Calculated properties

densified SiO₂ glass, one HCl molecule by r2SCAN+rVV10 (remark: not checked against measurements; the glass is a bond-switching model; for the intact gas, which may also react with the glass) -> solution energy at the most stable site (relative to the free gas, negative if bound, median of 5 cells) -0.08 eV, median of the minimum-energy-site solution energies of 5 cells (ZPVE included, free gas as reference, negative means bound) -0.02 eV